Q: What does DFT-PBEsol give for PdTe2 (space group Pa-3)?
A: The calculated energy gap between occupied and unoccupied states is 0.000 eV.

Q: What does DFT-HSE06 give for the Fe_Ga defect in rhombohedral As₃GaIn₃Sb (space group R3m, No. 160) (1 in 4)?
A: The calculated energy gap between occupied and unoccupied states is 0.153 eV, the net magnetic moment of the simulation cell (spin only) is 5 μB and the maximum local spin moment is 3.704 μB.

Task: estimate the DFT-HSE06 result for the v_P× defect in orthorhombic AsBeGeP (space group I2₁2₁2₁, No. 24) (64-atom cell).
Answer: calculated energy gap between occupied and unoccupied states 0.451 eV, net magnetic moment of the simulation cell (spin only) 1 μB and maximum local spin moment 0.136 μB

Q: What does DFT-r2SCAN give for the Na_V defect in zircon-type LuO₄V (1 in 6)?
A: The calculated energy gap between occupied and unoccupied states is 0.794 eV.

Q: What does DFT (LDA) give for the Ni_P× defect in tetragonal BaNiP₂Ti (space group I4̄m2, No. 119) (25-atom cell)?
A: The calculated energy gap between occupied and unoccupied states is 0.000 eV.

Task: estimate the DFT-PBEsol result for the v_Se× defect in rhombohedral Pt₂RbSe₃ (space group R3̄m, No. 166) (24-atom cell).
Answer: calculated energy gap between occupied and unoccupied states 0.020 eV

Q: What does MS-B86bl give for the v_Mo× defect (site 2 of 4) in triclinic Mo₄SSe₅Te₂ (space group P1, No. 1) (24-atom cell)?
A: The calculated energy gap between occupied and unoccupied states is 0.000 eV.

Q: What does DFT-HSE06 give for the v_In× defect (site 1 of 4) in monoclinic AsIn₆N₅ (space group Cm, No. 8) (36-atom cell)?
A: The calculated energy gap between occupied and unoccupied states is 0.000 eV.

Q: What does DFT-PBEsol give for trigonal AsCaCu (space group P31m, No. 157)?
A: The calculated energy gap between occupied and unoccupied states is 0.000 eV.

Task: estimate the DFT-r2SCAN result for the I_Se defect in monoclinic Cu₂HgS₃SeSn (space group Cm, No. 8) (1 in 4).
Answer: calculated energy gap between occupied and unoccupied states 0.000 eV

Task: estimate the DD-r2SCANH result for the v_Br× defect in trigonal BiBr₆CsSr (space group P312, No. 149) (27-atom cell).
Answer: calculated energy gap between occupied and unoccupied states 3.608 eV, net magnetic moment of the simulation cell (spin only) 1 μB and maximum local spin moment 0.454 μB

Q: What does evGW0@PBEsol give for the P_In× defect in monoclinic AsGa₃InP₃ (space group Pm, No. 6) (32-atom cell)?
A: The calculated energy gap between occupied and unoccupied states is 0.726 eV.

Q: What does DFT-HSE06 give for the Bi_Se defect (site 1 of 4) in trigonal Se₂TeZn₃ (space group P3m1, No. 156) (1 in 16)?
A: The calculated energy gap between occupied and unoccupied states is 0.000 eV.

Task: estimate the DD-RSH-CAM result for a neutral P interstitial in CsTaP2O8 (space group C2/m) (48-atom cell).
Answer: calculated energy gap between occupied and unoccupied states 3.960 eV, net magnetic moment of the simulation cell (spin only) 1 μB and maximum local spin moment 0.250 μB

Task: estimate the DFT (LDA) result for the In_Al× defect (site 2 of 4) in monoclinic Al₂In₂N₃P (space group Pm, No. 6) (32-atom cell).
Answer: calculated energy gap between occupied and unoccupied states 0.000 eV

Task: estimate the PBEsol0 result for a neutral Y interstitial in Y8CGe3Te4 (space group R-3m) (32-atom cell) (remark: doubtful: the moment doesn't fit the electron count, so bands are partly filled on this k-mesh).
Answer: calculated energy gap between occupied and unoccupied states 0.000 eV, net magnetic moment of the simulation cell (spin only) 1.25 μB and maximum local spin moment 0.165 μB

Q: What does DFT-PBEsol give for trigonal AlAs₃B₂ (space group P3m1, No. 156)?
A: The calculated energy gap between occupied and unoccupied states is 0.101 eV.

Task: estimate the DFT-HSE06 result for Sb substituting for Ti in AgCrTiS4 (space group I212121) (1 in 4) (remark: doubtful: the moment doesn't fit the electron count, so bands are partly filled on this k-mesh).
Answer: calculated energy gap between occupied and unoccupied states 0.000 eV, net magnetic moment of the simulation cell (spin only) 12 μB and maximum local spin moment 3.032 μB

Task: estimate the PBE0-1/3 result for tetragonal CdCu₂SnTe₄ (space group I4̄2m, No. 121).
Answer: calculated energy gap between occupied and unoccupied states 1.812 eV

Task: estimate the DD-r2SCANH result for the Brᵢ× defect in triclinic Br₂Se₂Zr (space group P1̄, No. 2) (30-atom cell).
Answer: calculated energy gap between occupied and unoccupied states 1.265 eV, net magnetic moment of the simulation cell (spin only) 1 μB and maximum local spin moment 0.327 μB

Q: What does DFT-HSE06 give for vanadium incorporated on the molybdenum sublattice in hexagonal MgMoN₂ (space group P6₃/mmc, No. 194) (1 in 8)?
A: The calculated energy gap between occupied and unoccupied states is 0.000 eV.

Q: What does LDA+U give for Mn substituting for Ru in half-Heusler VRuSb (space group F-43m) (1 in 8) (remark: doubtful)?
A: The calculated energy gap between occupied and unoccupied states is 0.000 eV.

Task: estimate the DFT-r2SCAN result for the Ga_In× defect (site 3 of 3) in orthorhombic Ga₅In₃Sb₈ (space group Pmm2, No. 25) (32-atom cell).
Answer: calculated energy gap between occupied and unoccupied states 0.017 eV

Task: estimate the DFT-HSE06 result for rhombohedral GaInMn₂O₆ (space group R3, No. 146).
Answer: calculated energy gap between occupied and unoccupied states 1.417 eV and maximum local spin moment 4.255 μB

Task: estimate the DFT-HSE06 result for the v_Ge× defect (site 6 of 9) in orthorhombic Ge₉Si₇ (space group Pmm2, No. 25) (32-atom cell).
Answer: calculated energy gap between occupied and unoccupied states 0.000 eV

Task: estimate the r2SCAN+rVV10 result for a neutral Sn vacancy (site 3 of 4) in SnGeSSe (space group Pm) (32-atom cell).
Answer: calculated energy gap between occupied and unoccupied states 0.000 eV

Task: estimate the DFT-HSE06 result for the Asᵢ× defect in trigonal As₂GaIn₅P₄ (space group P3m1, No. 156) (36-atom cell).
Answer: calculated energy gap between occupied and unoccupied states 0.000 eV

Q: What does DFT-HSE06 give for the Nᵢ× defect in monoclinic AsGeW (space group C2/m, No. 12) (36-atom cell)?
A: The calculated energy gap between occupied and unoccupied states is 0.000 eV.

Task: estimate the DFT-PBEsol result for the Al_Zn defect in tetragonal P₂SrZn₂ (space group I4/mmm, No. 139) (1 in 10).
Answer: calculated energy gap between occupied and unoccupied states 0.000 eV

Task: estimate the SCAN+rVV10 result for Ga substituting for Mg in Mg6TiO8 (space group Fm-3m) (16.7% Ga).
Answer: calculated energy gap between occupied and unoccupied states 0.000 eV

Q: What does DFT-HSE06 give for Ba2VO4 (space group P21/c)?
A: The calculated energy gap between occupied and unoccupied states is 2.572 eV and the maximum local spin moment is 0.752 μB.

Q: What does SOGGA give for the Cr_Te defect (3-fold site) in beta-As₂Te₃ (space group R3̄m, No. 166) (1 in 21) (remark: doubtful: the moment doesn't fit the electron count, so bands are partly filled on this k-mesh)?
A: The calculated energy gap between occupied and unoccupied states is 0.000 eV.